Simulation summary

With PBEsol ΔSCF on r²SCAN+rVV10 geometries, we obtain for a surface As atom (bonded to 3 Ga, and to Zr of the adsorbate; 0.2 Å below the adsorbate-free surface's top heavy atom) beside intact adsorbed Zr(NMe2)4 on bare, unpassivated (110) GaAs (0.74 nm⁻² coverage) (remark: its lab check passed, but had no case like this; its calibration, in a metal, may not carry over) an EB(As 3d5/2) (adsorbate-free surface E_vac = 0, calibrated to one experimental line) of 45.39 eV.
With r²SCAN ΔSCF on r²SCAN+rVV10 geometries, we obtain for a surface As atom (bonded to 2 Ga and In, and to F of the adsorbate; 0.6 Å below the adsorbate-free surface's top heavy atom) beside reacted XeF2 (split into Xe (with no bond to the surface), F (on Ga) and F (on As)) on bare, unpassivated (110) In₀.₅Ga₀.₅As (0.69 nm⁻² coverage) (remark: its lab check passed, but had no case like this; the alloy is an ordered stand-in; its calibration, in a metal, may not carry over; other products may be lower) an EB(As 3d5/2) (adsorbate-free surface E_vac = 0, calibrated to one experimental line) of 46.90 eV.